Ba2CaSe2F2 (P-4m2); PBEsol (remark: without LO-TO splitting); highest optical phonon frequency at Γ: 310 cm^-1
cubic AlRh4Nb (#216); PET-OMat-S (machine-learned potential) (remark: without LO-TO splitting); highest optical phonon frequency at Γ: 364 cm^-1